harmonic transition-state theory on rev-vdW-DF2 predicts that the decomposition of surface-bound (CH3)2NNH2 to surface-bound CH3N(CH2)NH2 and H on Ir(111) with 2.9 coadsorbed CH2CHCH2 per nm² (lateral cell area: 1.03 nm²) (remark: this method missed its lab check on clean surfaces' barriers; the layer rearranges into a higher form than its reference, and a lower one may exist; may be too fast, as any rise to the separated fragments isn't counted) has a log10 of the forward rate constant in s⁻¹ at 200 °C of 8.5, a log10 of the forward rate constant in s⁻¹ at 300 °C of 9.4 and a log10 of the forward rate constant in s⁻¹ at 400 °C of 10.0.

transition-state theory on ωB97M-V//r2SCAN+rVV10 gives the reaction O-TiCl3* + H2O → O-TiCl2(OH)* + HCl (co-reactant's ligand exchange; following O-H* + TiCl4 → O-TiCl3* + HCl; the grafted Ti is bonded to one O and two OH of the surface) on hydroxylated (0001) surface of hexagonal La2O3 with 10.0 OH groups per nm² (lateral cell area of 1.20 nm²) (remark: r2SCAN+rVV10 missed its lab check on barriers; the barrier may be largely the molecule's release from another site; the products lie above the transition state) a log10 of the reaction rate per free site in s⁻¹ from the gas at 1 Torr and 200 °C of 3.5, a log10 of the reaction rate per free site in s⁻¹ from the gas at 1 Torr and 300 °C of 3.4, a log10 of the reaction rate per free site in s⁻¹ from the gas at 1 Torr and 400 °C of 3.4, a log10 k_ads→TS (k in s⁻¹) at 100 °C of 3.0, a log10 k_ads→TS (k in s⁻¹) at 200 °C of 5.3 and a log10 k_ads→TS (k in s⁻¹) at 300 °C of 6.8.

PBE0-D3(BJ) on r2SCAN+rVV10 geometries predicts that the reaction Zn-O + CH3OH → Zn-OCH3 + H-O of one molecule with one Zn-O bond in amorphous Zn2SiO4 (at one 2.11 Å bond picked as typical, with the attacked Zn bonded to 4 O, and the leaving O to 1 Si and 3 Zn at angles of 83°, 85° and 125° to the bond) (remark: a learned potential made the glass) has a computed zone-center band gap of the bare supercell before adding the molecule of 4.85 eV, a computed supercell band gap at Γ with the unreacted molecule nearby of 5.08 eV and a computed Γ–Γ gap of the periodic cell in the product configuration of 4.83 eV.

DFT (r2SCAN) gives a silicon substitutional on phosphorus in zinc-blende gallium phosphide in F-43m, No. 216 (charge -1, atom: Si with 4 Ga at 2.35 Å, part of the defect) a ground-state partial charge on silicon from Bader analysis of -0.08 e.

hybrid DFT (HSE06) predicts that a Si dangling bond (backed by three Si) with B in place of the Si near the interface of SiO2 on Si0.75Ge0.25(001) strained to Si (0.8 Å deep in Si0.75Ge0.25, measured from interface 2) (remark: one site in one model; not checked against measurements) has a passivation reaction energy (negative if exothermic) exchanging atoms with α-rhombohedral B and Si (Fermi level at mid-gap of Si0.75Ge0.25) of 0.81 eV.

DFT (PBEsol) predicts that the band of the rock of CH3 bonded to N (the 2nd highest in wavenumber of 4 such; one mode per cell) at the reacting site before the step NMe2* → MeN=CH2* + H* (earlier: NMe2 is adsorbed alone) on uncovered (110) face of molybdenum (A_cell = 1.1 nm²) (remark: not checked against measurements) has an IR band intensity per simulation cell (electric field along the surface normal) of 0.0 km/mol.

DFT (r2SCAN) predicts that an oxygen substitutional on nitrogen neighboring an interstitial hydrogen atom in wurtzite aluminum nitride (M_tot = 1 μ_B at q = +1, M_tot = 0 μ_B at q = 0) (remark: one charge is never the lowest (negative U); this method missed its lab check) has a trap level Et − Ev (+/0) of 0.97 eV and a trap depth Ec − Et (+/0) of 3.93 eV.

HISS predicts that a boron substitutional on silicon neighboring a vacancy on the nitrogen sublattice in β-silicon nitride in P63/m, No. 176 (3-fold Si-coordinated N site, mean distance 1.73 Å, total magnetic moment 0 μB for q = 0 and 1 μB for q = -1) (remark: one charge is never the lowest (negative U); such values missed their lab check) has a Franck–Condon shift dFC in charge state 0, from the geometry of charge state -1 of 0.94 eV, a S (q = 0, from the q = -1 geometry) of 18, an accepting-mode phonon energy ħΩ for charge state 0, along the 0/-1 configuration coordinate of 45 meV, a Franck–Condon shift dFC in charge state -1, from the geometry of charge state 0 of 0.89 eV, a S (q = -1, from the q = 0 geometry) of 17 and an accepting-mode phonon energy ħΩ for charge state -1, along the 0/-1 configuration coordinate of 44 meV.

r2SCAN+rVV10 predicts that a surface Cu atom (bonded to H and 8 Cu, and to Ge of the adsorbate; 0.1 Å above the adsorbate-free surface's top heavy atom; one of 3 alike) beside reacted GeH4 (split into GeH3 (on Cu) and H (on Cu)) on uncovered (100) face of copper (areal coverage of 0.99 per square nanometer) (remark: other products may be lower) has an interatomic distance between bonded Cu and H atoms of 1.65 Å, a shortest Cu–Cu bond of 2.45 Å, a maximum bond distance r_max(Cu–Cu) of 2.73 Å and a distance from surface Cu to the bonded Ge atom of the adsorbate of 2.48 Å.

rev-vdW-DF2 predicts that subsurface Si interstitial at the Al-terminated Al3Ti(110) surface (Si coverage of 1.4 atoms/nm², most favorable site at most 2.15 Å beneath the surface) (remark: metastable, as a structure with a displaced host atom lies over 1 eV lower) has a Si vibrational frequency (lowest of three modes, frozen lattice) of 286 cm⁻¹, a median of the three silicon vibration frequencies in the rigid-lattice approximation of 321 cm⁻¹ and a highest of the three Si normal-mode frequencies in a rigid host of 386 cm⁻¹.

RPBE//rev-vdW-DF2 predicts that the dissociation of adsorbed CHCHCH into adsorbed C2H2 and CH on Ni/Si-terminated NiSi(010) (lattice parameters b < a < c) (remark: not checked against measurements) has a reaction energy E_rxn, non-interacting separate adsorbates of -0.09 eV.

r2SCAN on PBEsol geometries predicts that Ti60W15N25 (amorphous) (from a melt-quench simulation) (remark: a learned potential made the glass) has a g(EF) of 0.71 states/(eV atom).